First-principles data

MoPd₂(100) surface (Cmcm, no. 63), 4.1-Å-thick slab
functional: vdW-DF3-opt1
DOS within ~0.2 eV of E_F: 1.476 states/eV per atom

PtSi₃As₂ (P1, no. 1), substitutional Pd on the Pt site (site 2 of 2), 1 of 6 replaced
functional: HSE
computed widest band gap in the vicinity of the Fermi level: 0.640 eV
computed E_LUMO − E_HOMO: 0.640 eV

RuGa₂Al₆ (P31m, no. 157)
functional: AM05
DOS within ~0.4 eV of E_F: 0.292 states/eV per atom

FeF₂(110) surface (C2/m, no. 12), 3.7-Å-thick slab
functional: HISS
remark: not the ground state
net magnetic moment μ: 1.3 μB/atom